Task: estimate the r2SCAN result for vacancy-mediated migration of Bi in C1 W1 [No. 187] (on W's site, paired with a vacancy of W, rich limits set by the pure elements or spontaneous vacancies, ignoring other compounds) (remark: this method missed its lab check; diffusion in real samples may be far faster).
Answer: activation energy of diffusion with equilibrium vacancies (W-rich) 9.75 eV and activation energy of diffusion with equilibrium vacancies (C-rich) 9.29 eV

Task: estimate the r2SCAN+rVV10 result for a shorted capacitor of polar (Pca21) Hf0.5Zr0.5O2 (001) between O-ended IrO2(100) electrodes (8 cation planes thick, ordered alloy, rutile IrO2 strained to fit the film, abrupt single-domain model, polarization counted from cubic fluorite, with 1/2 O added for each outermost cation at its top interface, polarized toward the top interface, at the interface that the polarization points away from) (remark: not checked against measurements; an electrode reconstructed).
Answer: areal density of contacts from the film's O to the electrode's Ir 7.6 per nm², shortest length of contacts from the film's O to the electrode's Ir 1.84 Å, mean length of contacts from the film's O to the electrode's Ir 1.91 Å, areal density of contacts from the film's Zr to the electrode's O 3.8 per nm², shortest length of contacts from the film's Zr to the electrode's O 2.20 Å and mean length of contacts from the film's Zr to the electrode's O 2.27 Å

Task: estimate the r2SCAN+rVV10 result for the reaction Fe(CH3)2* → Fe vacancy + Fe(CH3)2(g) at a top Fe atom (originally bonded to 5 Cl) on FeCl2(10-14) (1.50 nm² cell) (remark: not checked against measurements; another spin state is close in energy; includes a rearrangement of the surface; the vacancy's form may be peculiar to r2SCAN+rVV10).
Answer: desorption energy of the etch product 1.94 eV

Task: estimate the rev-vdW-DF2 with spin-orbit coupling result for a 6-layer stack of WS2 in AbA BcB CaC AbA BcB AbA stacking (sites lettered from the bottom, anions in capitals) (remark: not checked against measurements).
Answer: computed band gap 0.86 eV

Task: estimate the RPBE//rev-vdW-DF2 result for the reaction CH3CH(CH3)CH3* → CH3CH(CH2)CH3* + H* on Al-terminated NiAl(100) (remark: the reactant is unbound in this method, so this means little).
Answer: activation barrier from the adsorbed reactant 1.20 eV

Task: estimate the DD-r2SCAN result for N on O's site next to N on O's site in HfZrO4 [Pc] (an ordered alloy, in its lowest form at each charge) (remark: the supercell may bias an open shell's anisotropy; not checked against measurements).
Answer: slope of the formation energy with tensile biaxial strain in the (001) plane (charge +3, Fermi level at the valence band top) -257 meV/% and slope of the formation energy with tensile strain under uniaxial stress along [100] (charge +3, Fermi level at the valence band top) -142 meV/%

Task: estimate the r2SCAN molecular dynamics result for the Te recoil in Sb2 Te3 (tetradymite structure, bonded to 3 Sb, 140-atom cell at 0 K, at r2SCAN+rVV10's lattice, kicked about 3° off [11-20], 42° from pointing at a bonded neighbour, on a line that passes 0.2 Å from the Te atom 4.3 Å ahead) (remark: not checked against measurements).
Answer: energy stored in the relaxed damage (after a recoil of 8.29 eV) 2.28 eV, energy stored in the relaxed damage (after a recoil of 11.9 eV) 2.28 eV, energy stored in the relaxed damage (after a recoil of 13.1 eV) 3.37 eV and energy stored in the relaxed damage (after a recoil of 14.3 eV) 3.34 eV

Task: estimate the HSE06 result for Fe on Ga's site next to Si on Ga's site in wurtzite GaN [P63mc] (charge +1, spin 5/2, about C1 symmetry, nucleus: Ga with 4 N at 1.94 to 1.96 Å, 3.2 Å from the atom with the most spin).
Answer: net spin on the atom (in its Voronoi cell) 0.009 electrons, net s spin on the atom (in its PAW sphere) 0.002 electrons, net p spin on the atom (in its PAW sphere) 0.005 electrons and net d spin on the atom (in its PAW sphere) 0.004 electrons

Q: What does PBE0-D3(BJ)/SMD//B3LYP-D4 give for the aqueous cleavage of the Si-Si bond of SiH2(SiH3)-SiH3 (a cluster model of silicon) by F⁻ (6 further explicit waters, etchant at 1 mol/L, associative path) (remark: this method missed its lab check)?
A: The Gibbs energy of the product complex relative to the separated reactants (25 °C) is -10.2 kJ/mol.

Q: What does CCSD(T)//ωB97X-D3(BJ) give for the gas-phase dissociative ionization e⁻ + SnMe3(OMe) → SnMe2(OMe) + CH3⁺ + 2 e⁻ (remark: not checked against measurements)?
A: The thermochemical threshold energy at 0 K is 12.78 eV.

Q: What does TASK on r2SCAN geometries give for wurtzite CdSe (P6₃mc) in which 1.39% of the Se sites hold I, a dopant density of 2.4×10²⁰ cm⁻³ (periodic array of neutral dopants, at the undoped r2SCAN+rVV10 lattice, no spin-orbit coupling) (remark: the same calculation in HSE06 missed its lab check)?
A: The computed change in the band gap (undoped host with as many electrons in jellium) is -0.020 eV, the rise of the absorption edge (undoped host with as many electrons in jellium) is 0.759 eV, the optical effective mass (undoped host with as many electrons in jellium) is 0.274 m_e and the unscreened plasma energy (undoped host with as many electrons in jellium) is 1.11 eV.

Q: What does ωB97M-V/C-PCM//B3LYP-D4 give for Al-O bond breaking by OH⁻(aq) in Al2O3 modeled as an AlCl2(H2O)-OAl(OH)2(H2O) cluster (3 further explicit waters, etchant at 1 mol/L, hydrolysis) (remark: this method missed its lab check; the metal has fewer neighbors than in many solids, so may react far more easily than its film; the metal may hold too few waters; ωB97M-V's barriers on metals are below measured ones; forms with a further bridge, which can be much lower, were left out)?
A: The Gibbs energy barrier at 25 °C (largest rise from the reactants or any minimum reached first) is 37.5 kJ/mol and the log10 of the Eyring rate per bond in s⁻¹ (25 °C, 1 mol/L of etchant) is 6.2.

Q: What does PBEsol on HSE06 geometries give for a pair made of F on the O site and Zr on the Hf site in Hf1 O2 [No. 29] (charge 0, spin 1/2, on the O site with 3 Hf at a mean 2.10 Å, about C1 symmetry, nucleus: Hf with 7 O at 2.05 to 2.20 Å, 3.35 Å from the atom with the most spin) (remark: hardly checked against measurements for such a metal; the electron may be partly the host's own; the isotropic part lacks core polarization)?
A: The isotropic ¹⁷⁷Hf hyperfine coupling a is -4.33 MHz and the axial ¹⁷⁷Hf hyperfine coupling b (A∥ = a + 2b) is 1.54 MHz.

Task: estimate the r2SCAN+rVV10 result for the band of the C-C stretch of CH bonded to two C and Ru (mixed with the bend of CH bonded to two C and Ru; 3 modes per cell) at the reacting site before the step O-H* + O-Ru(EtCp)* → (O)2Ru* + EtCpH (earlier: Ru(EtCp)(dmpd) binds at O-H and loses dmpd as Hdmpd; dmpd = 2,4-dimethylpentadienyl) on a-SiO2 with 4.1 surface OH sites per nm² (1.5 nm² cell) (remark: such values missed their lab check in r2SCAN+rVV10; one small patch, and a learned potential made the glass).
Answer: harmonic wavenumber (intensity-weighted mean) 1395 cm-1 and harmonic wavenumber with D in place of H 1332 cm-1

Task: estimate the DD-PBE0 on HSE06 geometries result for a pair made of S on the O site and Zn on the Ga site in β-Ga2O3 [No. 12] (charge 0, spin 1/2, on the Ga site with 4 O at a mean 1.84 Å and the O site with 3 Ga at a mean 1.91 Å, about Cs symmetry, nucleus: S with 1 Zn at 2.31 Å and 2 Ga at 2.31 to 2.32 Å, part of the defect and with the most spin) (remark: this charge is never the stable one).
Answer: quadrupole coupling eQVzz/h of ³³S -38.7 MHz and net spin on the atom (in its Voronoi cell) 0.735 electrons

Q: What does rev-vdW-DF2 give for 5-layer MoSe2 in the AbA–BcB–CaC–AbA–CaC stacking order (bottom to top) (sites lettered from the bottom, anions in capitals) (remark: not checked against measurements; sensitive to the choice of valence shells)?
A: The interlayer binding energy (per interface) is 22.61 meV/Å².

Q: What does r2SCAN give for an O atom (neighbours Ga at 1.82 Å (which has 4 O), Ga at 1.86 Å (4 O), In at 2.23 Å (6 O); 2.54 Å from the defect) at an O vacancy with one H 2.3 Å away (charge +1; as H on metal; the missing O was bonded to 1 In, 1 Ga and 2 Zn; the metals nearest to the vacant site are Ga at 2.0 Å, Zn at 2.2 Å, Zn at 2.4 Å, In at 3.0 Å and Ga at 3.1 Å) in InGaZnO4 (amorphous) (remark: such values missed their lab check; a learned potential made the glass)?
A: The quadrupole coupling C_Q of ¹⁷O is 5.22 MHz and the field-gradient asymmetry η is 0.55.

Task: estimate the r2SCAN+rVV10 result for S/Ge(100), coverage 12.5 S nm⁻², adsorbed on the clean p(2×2) buckled-dimer reconstruction (1.28 nm² cell) (remark: a rebuilt layer, which a real surface needn't reach; this method missed its lab check on level shifts).
Answer: highest occupied level of the slab's upper half (relative to vacuum) -5.90 eV and lowest unoccupied level of the slab's upper half (relative to vacuum) -4.74 eV

Task: estimate the optB88-vdW//rev-vdW-DF2 result for the splitting of surface-bound CHCCHCC into surface-bound CCCHCC and H on the Al/Co-terminated (110) face of CoAl already carrying 4.4 adsorbed oxygen atoms per square nanometer (0.91 nm² cell) (remark: the same calculation in rev-vdW-DF2 missed its lab check on clean surfaces' barriers; the layer rearranges into a lower form than its reference; counts from the reactant's rearranged layer).
Answer: activation barrier from the adsorbed reactant 0.68 eV and reverse activation barrier from the separately adsorbed products 1.00 eV

Q: What does rev-vdW-DF2 give for a bilayer of GaSe-type Ga2SeTe (Se-Ga-Ga-Te from the bottom) on ZrSe2 in AbC AccA stacking (sites lettered from the bottom, anions in capitals, strained to a common lattice) (remark: not checked against measurements; rough, as the gap is nearly or fully closed)?
A: The electrostatic potential step (vacuum above minus below) is 401.8 mV, the interlayer shear mode of rigid layers is 14.2 cm-1 and the interlayer breathing mode of rigid layers is 28.4 cm-1.

Task: estimate the ωB97M-V/C-PCM//B3LYP-D4 result for the aqueous oxidation of the Si-C bond of Si(OSiH3)2(OH)-CH3 (a cluster model of a low-k organosilicate) by H2O2 with F⁻ (3 further explicit waters, etchant at 1 mol/L, its parts already together, multistep oxidation) (remark: this method missed its lab check; probably too high, as this functional overestimates saddles with a long O-O bond).
Answer: Gibbs energy barrier at 25 °C (largest rise from the reactants or any minimum reached first) 160.1 kJ/mol and log10 of the Eyring rate per bond in s⁻¹ (25 °C, 1 mol/L of preassociated etchant) -15.2

Q: What does r2SCAN+rVV10 + SOC give for Cs adatom on free-standing monolayer h-BN (remark: the electrons may not be bound; such values missed their lab check)?
A: The transition level above valence band (+1/0) is 3.06 eV and the transition level relative to the vacuum level (+1/0) is -2.98 eV.

Task: estimate the PBE0-D3(BJ)//ωB97X-D3(BJ) (ωB97X-V for some structures) result for the gas-phase oxidative addition Ru(PhEt) + H2S → RuH(PhEt)(SH) (PhEt: ethylbenzene) (remark: the same calculation in ωB97M-V missed its lab check on transition metals' reaction enthalpies).
Answer: reaction enthalpy at 298 K -239.3 kJ/mol

Q: What does LAK on r2SCAN geometries give for a Zn atom (with a share of the trapped electrons; neighbours O at 1.93, 2.04 and 2.06 Å; nearest metal Ga at 2.53 Å; 1.64 Å from the defect) at an O vacancy (charge 0; the missing O was bonded to 1 Ga and 3 Zn; nearest metals Ga at 1.6 Å, Zn at 1.6 Å, Zn at 2.1 Å, Zn at 2.4 Å and Ga at 3.4 Å) in amorphous In-Ga-Zn oxide (In:Ga:Zn = 1:3:6) (remark: such values missed their lab check; a learned potential made the glass)?
A: The quadrupole coupling C_Q of ⁶⁷Zn is 9.3 MHz and the field-gradient asymmetry η is 0.57.